Task: estimate the r²SCAN result for the complex formed by an arsenic vacancy defect and an interstitial hydrogen atom in aluminium arsenide (net charge +2 e) (remark: such values missed their lab check; one k-point can split like atoms by about 0.3 eV).
Answer: initial-state As 3d core-level shift (CLS) in binding energy vs. pristine bulk, mean over 3 atoms 3.7 Å from the defect centre 0.47 eV, initial-state As 3d core-level shift (CLS) in binding energy vs. pristine bulk, mean over 5 atoms 4.1 Å from the defect centre 0.76 eV and initial-state As 3d core-level shift (CLS) in binding energy vs. pristine bulk, mean over 3 atoms 4.3 Å from the defect centre 0.82 eV

Q: What does r²SCAN give for the complex formed by copper incorporated on the gallium sublattice and an arsenic vacancy defect in gallium monoarsenide (net charge -1 e) (remark: such values missed their lab check; one k-point can split like atoms by about 0.3 eV)?
A: The initial-state As 3d core-level shift (CLS) in binding energy vs. pristine bulk, mean over 3 atoms 2.9 Å from the defect centre is -0.71 eV, the initial-state As 3d core-level shift (CLS) in binding energy vs. pristine bulk, mean over 2 atoms 4.0 Å from the defect centre is -0.16 eV, the initial-state As 3d core-level shift (CLS) in binding energy vs. pristine bulk, mean over 2 atoms 4.2 Å from the defect centre is -0.28 eV and the initial-state As 3d core-level shift (CLS) in binding energy vs. pristine bulk, mean over 2 atoms 5.1 Å from the defect centre is -0.23 eV.